Computed values

At the r2SCAN+rVV10 level, LiTlSe (space group P4/nmm, #129) shows a bulk modulus K of 29 GPa.

At the r²SCAN level, CaNiBN (space group P4/nmm, #129) shows a bulk modulus K of 139 GPa.

At the r²SCAN level, La₂Hg₃Sn₃ (space group Pmmm, #47) shows a bulk modulus K of 57 GPa.

At the r²SCAN level, Y2NiGe6 (space group Amm2) shows a bulk modulus K of 90 GPa.

At the r²SCAN level, FeCoSi2 (space group P21) shows a bulk modulus K of 234 GPa.

At the r²SCAN level, Y4Ni3Ir (space group Pmm2) shows a bulk modulus K of 88 GPa.

According to r²SCAN, TmLu₂Fe₉ (space group R3̄m, #166) has a bulk modulus K of 122 GPa.

At the r²SCAN level, Ho₃Cu₂Ga₄ (space group P3m1, #156) shows a bulk modulus K of 85 GPa.

At the r²SCAN level, TaCoP (space group Pnma, #62) shows a bulk modulus K of 265 GPa.

At the r²SCAN level, YAu₃Ga₂ (space group C2/m, #12) shows a bulk modulus K of 107 GPa.

At the r²SCAN level, GdTiO₃ (space group Pnma, #62) shows a bulk modulus K of 193 GPa.

According to r²SCAN, IrIn5 (space group I4/mcm) has a bulk modulus K of 78 GPa.

At the r²SCAN level, Sc3AlC4 (space group Immm) shows a bulk modulus K of 172 GPa.

At the r²SCAN level, KPt₂Se₃ (space group R3̄m, #166) shows a bulk modulus K of 31 GPa.

According to r²SCAN, CdGeTeO₆ (space group P312, #149) has a bulk modulus K of 138 GPa.

Experiment gives C (diamond, Fd-3m) a bulk modulus of 442 GPa. According to r2SCAN+rVV10, carbon (space group Immm, #71) has a bulk modulus K of 47 GPa.